With rev-vdW-DF2, we obtain for HCO adsorbed on (10-15)-oriented Ru precovered with ethylbenzene at 1.8 × 10¹⁴ molecules/cm² (1.69 nm² cell, PhEt: ethylbenzene) a shortest interfacial C–Ru bond, adsorbate C to surface Ru of 1.94 Å, a shortest interfacial O–Ru bond, adsorbate O to surface Ru of 2.09 Å, an adsorbate C–H bond length of 1.12 Å and an adsorbate C–O bond length of 1.29 Å.